Relaxed structures from a DFT study of the gas-phase protolysis Cu(P(CH3)3)Cp + N2H4 → Cu(P(CH3)3)(NH2NH) + CpH

They can include metastable forms and fragments. Learned potentials proposed many of the starting structures.

The products' complex (8 C, 1 Cu, 18 H, 2 N and 1 P atoms, singlet), relaxed in ωB97X-D3(BJ):
30
pbc="F F F"
Cu 0.231 -0.169 0.852
C -0.071 -0.472 -2.409
H 0.223 -0.23 -3.442
H 0.138 -1.528 -2.187
H -1.149 -0.294 -2.28
P 0.849 0.51 -1.188
C 0.574 2.227 -1.742
H 1.171 2.914 -1.123
H -0.487 2.486 -1.608
H 0.847 2.366 -2.799
C 2.583 0.21 -1.645
H 2.787 -0.854 -1.457
H 2.77 0.447 -2.704
H 3.246 0.818 -1.013
C -2.034 -0.493 2.553
H -2.547 -0.481 3.533
C -2.807 0.291 1.522
H -3.799 0.007 1.165
C -2.092 1.356 1.109
H -2.409 2.095 0.369
C -0.775 1.371 1.791
H -0.12 2.243 1.839
C -0.714 0.25 2.621
H 0.003 0.107 3.433
N 1.32 -2.654 -0.083
H 0.961 -3.576 -0.321
H 2.251 -2.807 0.303
N 0.453 -2.04 0.886
H -1.906 -1.551 2.262
H 0.502 -2.55 1.763
